DFT results

Compound  Space group  System  Theory  Result
TaNbSn4  I422  -  HSE12s  DOS within ~0.2 eV of EF 0.493 states/eV per atom
Cu4Ag2Ni  R3m  -  optPBE-vdW  DOS within ~0.2 eV of EF 0.434 states/eV per atom
SnHfS2Te2  P-3m1  -1% biaxial strain in the (0001) plane  r2SCAN-L  DOS within ~0.2 eV of EF 0.188 states/eV per atom
AgIrLa  Imma  -  HISS+SOC  DOS within ~0.2 eV of EF 0.313 states/eV per atom
Ru3V2Y  P4/mmm  at 9 GPa  DFT-LDA  DOS within ~0.2 eV of EF 0.868 states/eV per atom
Ru2Mo5  C2/m  -  HISS  DOS within ~0.2 eV of EF 0.530 states/eV per atom
Ti2TaSe6  C2/m  -2.4% biaxial strain in the (001) plane  BEEF-vdW  DOS within ~0.2 eV of EF 0.466 states/eV per atom; elastic strain energy 5.007 meV/atom; mean biaxial stress (tension positive) -1.306 GPa
Sn2GaBa2  Cmc21  -  DFT (PBEsol)  DOS within ~0.2 eV of EF 0.659 states/eV per atom
TaMo  C2/m  -  optPBE-vdW  DOS within ~0.2 eV of EF 0.642 states/eV per atom
AlTi4GeC2  P-6m2  -  r2SCAN meta-GGA  DOS within ~0.2 eV of EF 0.373 states/eV per atom; arithmetic mean of the Voigt and Reuss shear moduli 121.0 GPa; Young's modulus (Voigt–Reuss–Hill average) 288.2 GPa; elastic stiffness c11 317.0 GPa; elastic stiffness c12 76.89 GPa; elastic stiffness c13 76.55 GPa
Ir3B2  Imma  -  BEEF-vdW  DOS within ~0.2 eV of EF 0.365 states/eV per atom
Mo5Ta3  Imm2  -  BEEF-vdW  DOS within ~0.2 eV of EF 0.513 states/eV per atom
CoAg4  Ibam  +1.5% uniaxial strain along [100]  DFT (PBEsol)  DOS within ~0.2 eV of EF 0.714 states/eV per atom; degree of spin polarisation around EF -59.31 %; maximum site-projected spin moment 1.649 μ_B; elastic strain energy 0.539 meV/atom; σ (uniaxial, tension positive) 0.704 GPa
Ga2Co2Ir2FeMn  P-4m2  -  DFT (PBEsol)  DOS within ~0.2 eV of EF 0.322 states/eV per atom; degree of spin polarisation around EF 66.45 %; maximum site-projected spin moment 3.119 μ_B
AsAl3N3Sb  Cm  on the lattice of InAl3N3Sb  r2SCAN+SOC  DOS within ~0.2 eV of EF 0.090 states/eV per atom
La2GaAl2Sn  P-6m2  -  r2SCAN meta-GGA  DOS within ~0.2 eV of EF 0.391 states/eV per atom